With DFT-r2SCAN, we obtain for Ba substituting for Rb in RbKC2 in Pnma (1 in 8) a total spin moment per cell of 1 Bohr magnetons and a maximum spin magnetic moment on a single atom of 0.139 Bohr magnetons.